Simulation summary

LaSnSiSb in Pmmm by PET-OMat-S (machine-learned potential) (remark: doubtful: the cell and its end members may not have kept one structure) => energy relative to the composition-weighted average of LaSn2Sb and LaSi2Sb in their P4/mmm forms 34.86 meV/atom
orthorhombic ordered LaSn1.5Si0.5Sb in Fmmm by PET-OMat-S (machine-learned potential) (remark: doubtful: the cell and its end members may not have kept one structure) => energy relative to the composition-weighted average of LaSn2Sb and LaSi2Sb in their P4/mmm forms 29.84 meV/atom